Computed values

Cl/Si(100)-(2×1) with Cl-Si-Si-Cl dimers, etch step (*Si)SiCl3 + H2O(g) → *SiH + SiCl3(OH)(g) (H2O breaking the last Si-Si back bond; once the site has reacted with 2 Cl2), 1.18 nm² cell by HSE06-D3(BJ)//r2SCAN+rVV10 (remark: includes the strain of a crowded layer; its k-points omit Γ, so the gap may be too wide; may include the relief of strain in an etched pit) → theoretical E<sub>g</sub> (thin slab with surface states, after the step, any gaseous product desorbed) 2.13 eV, E<sub>HOMO</sub> − E<sub>vac</sub> of the slab (after the step, any gaseous product desorbed) -6.54 eV, position of the slab's lowest empty electronic level after the step and loss of any gaseous product (vacuum level set to zero) -4.40 eV
hydroxylated monoclinic ZrO2(001), with 7.5 bridging OH per nm², reaction O-AlMe(OiPr)* + H2O → O-Al(OH)(OiPr)* + CH4 (co-reactant's ligand exchange; following O-H* + AlMe2(OiPr) → O-AlMe(OiPr)* + CH4; the grafted Al is bonded to two O and one OH of the surface), 1.07 nm² cell by HSE06-D3(BJ)//r2SCAN+rVV10 → theoretical gap between the highest occupied and lowest unoccupied levels of the unreacted thin slab (surface states included) 4.76 eV, energy of the slab's highest occupied state with respect to vacuum prior to reaction -7.08 eV, slab LUMO energy relative to vacuum before the reaction step -2.31 eV, theoretical thin-slab E<sub>g</sub> including surface states after reaction and desorption of any gaseous byproduct 5.46 eV, E<sub>HOMO</sub> − E<sub>vac</sub> of the slab after the reaction step with any gaseous product removed -7.22 eV, slab ε<sub>LUMO</sub> referenced to the vacuum level (after the step, any evolved gas removed) -1.76 eV
α-cristobalite SiO2(101) with 4.9 OCH3 per nm², etch step (*O)3Si(OCH3) + HF(g) + NH3(g) → (*O)2SiF(OCH3) + *OH + NH3(g) (HF breaking the Si-O back bond, with NH3 as the proton's relay), 1.63 nm² cell by HSE06-D3(BJ)//r2SCAN+rVV10 → theoretical gap between the highest occupied and lowest unoccupied levels of the thin slab before reaction, including surface states 6.95 eV, energy of the highest occupied state of the initial slab, referenced to vacuum -7.59 eV, lowest unoccupied level of the slab relative to the vacuum level before reaction -0.64 eV, theoretical E<sub>g</sub> (thin slab with surface states, after the step, any gaseous product desorbed) 6.85 eV, E<sub>HOMO</sub> − E<sub>vac</sub> of the slab (after the step, any gaseous product desorbed) -7.49 eV, position of the slab's lowest empty electronic level after the step and loss of any gaseous product (vacuum level set to zero) -0.64 eV
Ge(100)-(2×1), with one Br on each dimer atom, etch step (*Ge)2GeBr2 + HBr(g) → (*Ge)GeBr3 + *GeH (HBr breaking the Ge-Ge back bond; once the site has reacted with 1 HBr), 1.28 nm² cell by HSE06-D3(BJ)//r2SCAN+rVV10 (remark: includes the strain of a crowded layer; its k-points omit Γ, so the gap may be too wide) → theoretical gap between the highest occupied and lowest unoccupied levels of the thin slab before reaction, including surface states 1.62 eV, energy of the highest occupied state of the initial slab, referenced to vacuum -6.30 eV, lowest unoccupied level of the slab relative to the vacuum level before reaction -4.67 eV, theoretical band gap of the thin slab at the transition state, including surface states 0.92 eV, theoretical E<sub>g</sub> of the thin slab with adsorbed products, surface states included 1.74 eV
AlN(10-10) with coadsorbed NH<sub>2</sub> (one on each surface Al) and H (one on each surface N), etch step *Al + *NH2 + HBr(g) → *Al-Br + NH3(g) (HBr turning NH2 into NH3; once the site has reacted with 1 HBr), 0.93 nm² cell by HSE06-D3(BJ)//r2SCAN+rVV10 (remark: the surface itself has a lower, rearranged form) → theoretical E<sub>g</sub> (thin slab with surface states, after the step, any gaseous product desorbed) 4.54 eV, E<sub>HOMO</sub> − E<sub>vac</sub> of the slab (after the step, any gaseous product desorbed) -5.88 eV, position of the slab's lowest empty electronic level after the step and loss of any gaseous product (vacuum level set to zero) -1.33 eV
MgO(100) (clean surface), etch step CF3I(g) → CF3 (on 2 Mg and 1 O) + I (on 2 Mg), with the surface's Mg-O parted (CF3I breaking its C-I bond), 1.41 nm² cell by HSE06-D3(BJ)//r2SCAN+rVV10 → theoretical gap between the highest occupied and lowest unoccupied levels of the thin slab before reaction, including surface states 4.87 eV, energy of the highest occupied state of the initial slab, referenced to vacuum -6.11 eV, lowest unoccupied level of the slab relative to the vacuum level before reaction -1.24 eV, theoretical band gap of the thin slab at the transition state, including surface states 2.07 eV, theoretical E<sub>g</sub> of the thin slab with adsorbed products, surface states included 3.25 eV
(0001) surface of β-Si<sub>3</sub>N<sub>4</sub> covered with NH<sub>2</sub> (6.0 nm⁻²) and NH (6.0 nm⁻²), reaction N-GaMe2* + NH3 + NH3 → N-GaMe(NH2)* + CH4 + NH3 (co-reactant's ligand exchange; following N-H* + GaMe3 → N-GaMe2* + CH4; the grafted Ga is bonded to one N and one NH2 of the surface), 1.50 nm² cell by HSE06-D3(BJ)//r2SCAN+rVV10 (remark: other bonds change too) → theoretical thin-slab E<sub>g</sub> including surface states after reaction and desorption of any gaseous byproduct 4.06 eV, E<sub>HOMO</sub> − E<sub>vac</sub> of the slab after the reaction step with any gaseous product removed -4.92 eV, slab ε<sub>LUMO</sub> referenced to the vacuum level (after the step, any evolved gas removed) -0.86 eV